With HSE06 at r²SCAN's lattice, we obtain for B on Si's site next to a vacancy of O in HfSiO4 in I41/amd (charge +1, Cs symmetry) a ⟨d(B–O)⟩ over 3 O neighbors of the defect B of 1.385 Å.